Computed values

Compound, Space group, System, Method, Remark, Isotropic ¹⁷⁷Hf hyperfine coupling a [MHz], Axial ¹⁷⁷Hf hyperfine coupling b (A∥ = a + 2b) [MHz]
monoclinic HfO2, P21/c, "La on Hf's site next to Lu on Hf's site, charge -1, spin 1/2, about C1 symmetry, nucleus: Hf with 7 O at 2.04 to 2.22 Å, 3.03 Å from the atom with the most spin", r2SCAN on HSE06 geometries, this charge is never the stable one; the isotropic part lacks core polarization, -6.90, -0.37